Computed values

transition state of the gas-phase abstraction Ir(Me-amd)(CO)2 + H → Ir(CH3NC(CH2)NCH3)(CO)2 + H2, doublet path; Me-amd: N,N'-dimethylacetamidinate by ωB97X-D3(BJ) → imaginary frequency magnitude 1508 cm-1, sum of Hirshfeld atomic charges Σq over the fragment from reactant 1 -0.01 e, total spin population on the atoms of the first reactant 0.56
the transition state of the gas-phase protolysis Ru(C2H5)Cp(CO)2 + CH3CH2OH → Ru(CH3CH2O)(C2H5)(CO)2 + CpH, singlet path by ωB97X-D3(BJ) → imaginary frequency magnitude 728 cm-1, sum of Hirshfeld atomic charges Σq over the fragment from reactant 1 0.11 e
the first transition state in the aqueous cleavage of the Si-N bond of Si(NH2)F2-NHSiH3 (a cluster model of silicon nitride) by HF2⁻ with NH4⁺, 3 further explicit waters, etchant at 1 mol/L, its parts already together, associative path; at this point: Si-F forms by B3LYP-D4/C-PCM → imaginary frequency magnitude 78 cm-1
transition state of the gas-phase silylation Rh(hfac)(CO)2 + SiHCl3 → Rh(SiCl3)(CO)2 + Hhfac, singlet path, step 1 of 2; Hhfac: hexafluoroacetylacetone (enol), hfac: hexafluoroacetylacetonate by ωB97X-D3(BJ) → imaginary frequency magnitude 128 cm-1, r_Rh–H (extra reactant–reactant bond) 1.81 angstrom, Rh-H Mayer bond order (extra bond between the reactants) 0.36, sum of Hirshfeld atomic charges Σq over the fragment from reactant 1 0.07 e